Calculated properties

CsBeAs [C2/m] / r²SCAN+rVV10 / ΔHf: -0.59 eV per atom
Sn5GeSi3C3 [P31m] / optPBE-vdW / ΔHf: 0.71 eV per atom